Computed values

When InNi2Sn (P4/mmm, no. 123) is calculated with SCAN+rVV10, the ΔE_f is 0.0 eV atom⁻¹.

When Hg3BeSeTe3 (Pmm2) is calculated with LDA (remark: doubtful: it includes the strain energy of another functional's geometry), the ΔE_f is -0.2 eV atom⁻¹.

We ran r²SCAN on LiAlSe2 (P-3m1, no. 164) and found that its ΔE_f is -1.2 eV atom⁻¹.

We ran BEEF-vdW on CsBaCl3 (P4/mbm, no. 127) and found that its ΔE_f is -2.5 eV atom⁻¹.

We ran TM on TiIn (Pmma, no. 51) and found that its ΔE_f is -0.2 eV atom⁻¹.

When CoIn2Cu (P4/mmm, no. 123) is calculated with SCAN (remark: not the ground state; doubtful: it includes the strain energy of another functional's geometry), the ΔE_f is 0.1 eV atom⁻¹.

When La3YSe6 (P3m1, no. 156) is calculated with LAK (remark: doubtful: it includes the strain energy of another functional's geometry), the ΔE_f is -2.1 eV atom⁻¹.

We ran r²SCAN on Ir4NiAu (P4/mmm, no. 123) and found that its ΔE_f is 0.2 eV atom⁻¹.

When AlIn3Ga2As2P4 (C2, no. 5) is calculated with HSE, the ΔE_f is -0.4 eV atom⁻¹.

We ran r²SCAN on Ca2Zn3S4Se (I-4m2, no. 119) and found that its ΔE_f is -1.4 eV atom⁻¹.

We ran GGA-PBEsol on AuAlS2 (P2/c, no. 13) and found that its ΔE_f is -0.7 eV atom⁻¹.

We ran GGA-PBEsol on PdP2 (C2/c) and found that its ΔE_f is -0.5 eV atom⁻¹.